DFT results

## rutile GeO₂, at 1.5 gigapascals
GW (G0W0 from PBE) results
calculated lowest direct bandgap: 3.718 eV
experiment: GeO2 (rutile, P42/mnm) at ambient pressure: band gap 4.68 eV

## HfVNbN3 (I4mm), on the lattice of HfTiNbN3
PBEsol results
density of states N(E) averaged over approximately EF ± 0.2 eV: 0.556 states/eV per atom